First-principles data

Calculations on a $\mathrm{Bi_{Se}}$ center (next to 4 Zn) in trigonal CdZn$_{2}$Se$_{3}$ (space group #156) (substituted fraction x = 1/12) with DFT (PBE) (remark: doubtful: the moment doesn't fit the electron count, so bands are partly filled on this k-mesh) yield a net μ$_{spin}$ per cell of 0.556 μ_B and a maximum atom-resolved spin moment of 0.109 μ_B.

Calculations on a $\mathrm{O_{F}}$ center in rutile magnesium difluoride (space group #136) (substituted fraction x = 1/16) with DFT (PBEsol) yield a net μ$_{spin}$ per cell of 1 μ_B.